Computed values

Compound; Space group; System; Functional; Remark; Substitution energy [eV]
SnAg2MgTe4; I-4; substitutional copper impurity at the silver site (site 2 of 2), 1 in 8; HSE; -; 0.09
L12 Ni3Pt; Pm-3m; substitutional palladium impurity at the nickel site, 1 in 24; HSE; doubtful: the cell isn't fully relaxed; -2.17
Be2Zn5S4Se3; R3m; Bi substituting for Se (site 1 of 3), 1 in 9; r²SCAN; -; 3.70
CdZnTe2; R3m; substitutional indium impurity at the zinc site, 1 in 7; SevenNet-l3i5 (machine-learned potential); -; 0.21
Y3Sc3In2N8; P2/m; P substituting for N (next to 1 In, 2 Sc and 3 Y), 1 in 16; GGA-PBEsol; -; 2.36
AlGa5Sb6; Pmm2; substitutional silicon impurity at the aluminum site, 1 in 4; GGA-PBEsol; doubtful; 0.96
Zn4Pd2Ba3; C2/m; substitutional nickel impurity at the zinc site (next to 1 Pd and 2 Zn), 1 in 12; SevenNet-0 (machine-learned potential); -; 0.62
ScPd5Te; P4/mmm; I substituting for Te, 1 in 4; GGA-PBEsol; -; 1.14
PtSn3S4Se4; Pm; substitutional aluminum impurity at the tin site (next to 3 S and 3 Se), 1 in 6; HSE06+D3(BJ); doubtful: it includes the strain energy of another functional's geometry; -0.40
In6TeS3Se2; P3m1; substitutional oxygen impurity at the sulfur site (site 2 of 3), 1 in 9; r²SCAN+rVV10; -; -0.60
Ge2SnF8; C2/m; substitutional sulfur impurity at the fluorine site (site 3 of 3), 1 in 24; r²SCAN+rVV10; -; 3.79
Zn6Mo; Fm-3m; substitutional copper impurity at the zinc site, 1 in 24; optB88-vdW; doubtful: it includes the strain energy of another functional's geometry; 0.84